* CdPtF6 (cadmium platinum fluoride) in R-3, neutral native Cd interstitial (Cd_{i}), 32-atom cell, from the pure elements: DFT-PBE formation energy -0.20 eV
* MgCd3Zn2S6 in P3m1, neutral Zn vacancy (site 2 of 2), 36-atom cell, from the pure elements: MACE-MPA-0+D3(BJ) (machine-learned potential) formation energy 3.60 eV
* Hg2PBr in R3m, neutral Br-on-P antisite, 28-atom cell, from the pure elements: DFT-PBEsol formation energy -1.33 eV
* tungstenite (tungsten disulfide) in P6_3/mmc, neutral W monovacancy (VW), 24-atom cell, W-rich: rev-vdW-DF2 formation energy 6.21 eV